We ran r2SCAN+rVV10 on the reaction Sr-O + H2 → Sr-H + H-O of one molecule with one Sr-O bond in amorphous SrTiO3 (at one 2.47 Å bond picked for a low product, with the attacked Sr bonded to 8 O, and the leaving O to 1 Ti and 2 Sr at angles of 102° and 117° to the bond, with the molecule beside it, before it reacts) (remark: a learned potential made the glass; other bonds change too) and found that its Bader atomic charge Q of the attacked strontium centre is 1.63 e, its q_Bader(leaving O) is -1.20 e, its QTAIM charge of the molecule's attacking H atom is 0.02 e and its Bader charge q(H) of the transferred atom is -0.06 e.